r²SCAN run on a-In-Zn-O (cation ratio In:Zn = 2:1), O atom (bonded to 4 In; 3.95 Å from the defect) at an O vacancy (charge 0; the missing O was bonded to 2 In and 1 Zn; nearest metals In at 1.5 Å, In at 1.9 Å, Zn at 2.1 Å, Zn at 3.6 Å and In at 3.6 Å) (remark: such values missed their lab check; a learned potential made the glass; includes a lasting rearrangement of the glass) finished: ¹⁷O quadrupole coupling constant (C_Q) = 2.57 MHz, quadrupole asymmetry parameter η = 0.41